formula; case; functional; remark; (0/-2) charge transition level above the a-In2O3 VBM [eV]
near-interfacial O_i defect in an a-HfO2/a-In2O3 stack; layer: amorphous In2O3, distance from interface 2: 2.3 Å, bonded atoms: 1 In + 1 O (charge +2), 3 In (charge -2); TASK; "one site in one model; the glass itself may hold the carrier; the defect moves or rebonds away from this site; not converged with the cell's size; its depth differs with its charge; the same calculation in HSE06 missed its lab check"; 1.25